First-principles data

With r2SCAN, we obtain for an O vacancy near the interface of amorphous Al2O3 on β-Ga2O3(-201) (0.8 Å into the β-Ga2O3 from interface 2, at a site bonded to 3 Ga, Fermi level at the VBM of β-Ga2O3, against O2 molecules) (remark: one site in one model; not checked against measurements) a defect formation energy in charge state +1 of 2.86 eV and a defect formation energy in charge state 0 of 4.67 eV.